At the DFT (PBEsol) level, B2 MgSc (Pm-3m, #221) (-1% uniaxial strain along [110]) shows a N(E) within ~0.2 eV of E_F of 1.238 states/eV per atom, an avg. Fermi velocity v_F of 3.004 10⁵ m/s, a ΔE vs. the undeformed cell of 0.356 meV per atom and a uniaxial stress σ (positive in tension) of -0.571 GPa.

According to SCAN, Hf3Zr2C5 (R-3m) (-1% uniaxial strain along [0001]) has a N(E) within ~0.2 eV of E_F of 0.128 states/eV per atom.

According to DFT (PBE), LuAuSn (F-43m, #216) has a N(E) within ~0.2 eV of E_F of 0.080 states/eV per atom.

According to PW91, In2Ga3PSb4 (R3m, #160) has a N(E) within ~0.2 eV of E_F of 0.084 states/eV per atom.

According to rVV10, ordered Zr0.4Ti0.6N (C2/m, #12) (at 3 GPa) has a N(E) within ~0.2 eV of E_F of 0.417 states/eV per atom.

At the DFT (PBEsol) level, SrScB4C4 (P4/m) shows a N(E) within ~0.2 eV of E_F of 0.126 states/eV per atom.

At the DFT (PBEsol) level, BC2As (Pmm2, #25) (+2% biaxial strain in the (100) plane) shows a N(E) within ~0.2 eV of E_F of 0.032 states/eV per atom, a ΔE vs. the undeformed cell of 13.92 meV per atom and an average in-plane stress (σ_xx + σ_yy)/2 (tensile > 0) of 11.81 GPa.

At the DFT (PBEsol) level, Ni3AgZn4 (Cmmm) shows a N(E) within ~0.2 eV of E_F of 0.388 states/eV per atom.

According to AM05, NiCoB2 (Pmn21, #31) has a N(E) within ~0.2 eV of E_F of 0.464 states/eV per atom.

At the WC level, Ru2PtAgAl (I4mm, #107) shows a N(E) within ~0.2 eV of E_F of 1.165 states/eV per atom.

According to DFT-LDA, CaAgGaSb2 (P3m1, #156) (+2% biaxial strain in the (0001) plane, other dimensions held) has a N(E) within ~0.2 eV of E_F of 0.296 states/eV per atom.

According to DFT (PBEsol), a 2D form of VNbS4 (+4% biaxial strain in its plane) has a N(E) within ~0.2 eV of E_F of 0.649 states/eV per atom, a spin polarization ratio near the Fermi energy of -38.62 % and a highest spin magnetic moment among all atomic sites of 0.727 μ_B.

According to PW91, Sc2Ag5Al (R-3m, #166) (on the lattice of La2Ag5Al) has a N(E) within ~0.2 eV of E_F of 0.720 states/eV per atom.

At the PBE+U level, CaCuO2 (P4/mmm) (on the lattice of CaFeO2) shows a N(E) within ~0.2 eV of E_F of 0.162 states/eV per atom and an avg. Fermi velocity v_F of 7.171 10⁵ m/s.

At the DFT (r2SCAN) level, RuIr (P4/mmm, #123) (+2.25% shear strain between [001] and [110]) shows a N(E) within ~0.2 eV of E_F of 0.843 states/eV per atom and an avg. Fermi velocity v_F of 7.235 10⁵ m/s.

According to DFT (PBEsol), Ag3CuAu2Sn2 (Amm2, #38) has a N(E) within ~0.2 eV of E_F of 0.267 states/eV per atom.

According to PW91, LaRu3Si2 (P6/mmm, #191) has a N(E) within ~0.2 eV of E_F of 0.898 states/eV per atom.

At the DFT (PBEsol) level, PbSiGe2 (Pmm2, #25) (on the lattice of SnSiGe2) (remark: doubtful) shows a N(E) within ~0.2 eV of E_F of 0.089 states/eV per atom.

According to optB88-vdW, Zr2NiZnAl2 (C2/m, #12) (-3% biaxial strain in the (001) plane) has a N(E) within ~0.2 eV of E_F of 0.643 states/eV per atom.

At the DFT (PBE) level, CoTe (P63/mmc, #194) (remark: doubtful) shows a N(E) within ~0.2 eV of E_F of 0.876 states/eV per atom and an avg. Fermi velocity v_F of 3.472 10⁵ m/s.

At the DFT (PBE) level, ordered Zr0.5Ti0.5N (P4/mmm, #123) shows a N(E) within ~0.2 eV of E_F of 0.407 states/eV per atom and an avg. Fermi velocity v_F of 7.451 10⁵ m/s.

At the revPBE+SOC level, Pt3IrSi4 (Pm, #6) (+3% biaxial strain in the (001) plane) shows a N(E) within ~0.2 eV of E_F of 0.260 states/eV per atom.

According to DFT (PBEsol), a sheet of TiTe2 (+2.4% biaxial strain in its plane) has a N(E) within ~0.2 eV of E_F of 0.446 states/eV per atom.

At the DFT (PBEsol) level, Co3SeSn2Te (R3m, #160) (-4.5% biaxial strain in the (10-10) plane) shows a N(E) within ~0.2 eV of E_F of 0.630 states/eV per atom, a spin polarization ratio near the Fermi energy of 7.89 %, a highest spin magnetic moment among all atomic sites of 0.218 μ_B, a ΔE vs. the undeformed cell of 48.10 meV per atom and an average in-plane stress (σ_xx + σ_yy)/2 (tensile > 0) of -10.96 GPa.